triclinic LiMoSe2 (lithium molybdenum selenide) in P-1 / HSE06+D3 / formation energy -0.92 eV/atom
monoclinic Ag2Nb3O7F3 in P21 / DFT-r2SCAN / formation energy -2.47 eV/atom